Crystal	Symmetry	System	Method	Transverse speed of sound in a polycrystal [km/s]	Elastic Debye temperature [K]	observed
MgCd2HgTe4 (magnesium cadmium mercury telluride)	Pm	-	GGA-PBEsol	1.511	156.1	-
Ca4Sr2TeSe2S3	C2	-	PET-MAD-S 1.6 (machine-learned potential)	3.005	329.7	-
EuRhSi	P4/nmm	-	r²SCAN	2.429	291.0	-
InAlS2 (indium aluminum sulfide)	Cm	-	rVV10	2.039	230.6	-
Cu3AgBr4	P-43m	-	PET-OMat-S (machine-learned potential)	1.312	151.2	-
InAl4P5 (indium aluminum phosphide)	R3m	-	GGA-PBEsol	3.795	453.6	-
HgBi2F8 (mercury bismuth fluoride)	C2/m	-	GGA-PBEsol	1.560	208.1	-
TaMoAuPt intermetallic	Pmmm	-	GGA-PBEsol	2.481	329.2	-
Sr3YSi4 (strontium yttrium silicide)	Cm	-	PET-OMAD-S (machine-learned potential)	2.754	311.8	-
PbGe3O8	Cmmm	-	r²SCAN	3.821	580.6	-
Y3LaO4F4	I4mm	-	GGA-PBEsol	2.890	403.1	-
Pt6MgAl intermetallic	Fm-3m	-	optB86b-vdW	2.334	315.3	-
Al2In2Sr2Te5Se3	P1	-	PET-MAD-S 1.6 (machine-learned potential)	1.745	179.9	-
Mg3Ni4Pd2Sb3 (magnesium nickel palladium antimonide)	Imm2	-	MACE-MPA-0 (machine-learned potential)	1.878	251.8	-
2H-SiC	-	started as wurtzite	r²SCAN	7.925	1191	SiC (3C, F-43m): Debye temperature = 1200 K (quoted as acoustic-phonon Debye temperature, approximate); SiC (phase not stated): transverse speed of sound = 7.57 km/s (typical polycrystalline ceramic, density 3.16 g/cm3)
Al3As2Sb	P31m	-	GGA-PBEsol	2.938	333.6	-
Au2SrBa4S7O	Cm	-	GGA-PBEsol	1.559	177.6	-
Zn2HgCdTeSe3	Cm	-	MACE-MPA-0+D3(BJ) (machine-learned potential)	1.544	172.1	-
GaAl3SbAs3	R3m	-	GGA-PBEsol	2.954	338.0	-
Rb2Ag2ThO4	C2/m	-	HSE12	1.744	215.3	-
ZrAg4Te3S	Cm	-	GGA-PBEsol	1.662	184.8	-
Li5NaTePo2	Imm2	-	PET-MAD-S 1.6 (machine-learned potential)	1.825	203.8	-
NaRuPb2O6 (sodium ruthenium lead oxide)	R3	-	GGA-PBEsol	1.997	279.2	-
Sr2CaPbS4	P2/m	-	GGA-PBEsol	2.748	309.0	-